We ran PET-MAD-S 1.6 (machine-learned potential) on monoclinic SnSe (stannous selenide) (P2₁/m) (at 1.5 GPa) (remark: without LO-TO splitting) and found that its top optical phonon is 174 cm⁻¹.